Simulation summary

With r²SCAN, we obtain for a BaIn2Te4(101) slab (P4/nbm) (thickness t = 10.9 Å) a surface energy of 0.42 J/m². Calculations on a TaPt2(001) slab (Pnma) (thickness t = 8.5 Å) with EAM (force field) yield a surface energy of 2.22 J/m².